formula & symmetry & case & theory & calculated Eg [eV] \\
\hline
Mo7 Ti1 & P4/mmm, No. 123 & -1% isotropic strain within the (001) plane & WC & 0.00 \\
Ac1 K2 S4 Sb1 & P2/m, No. 10 & - & BLYP & 1.49 \\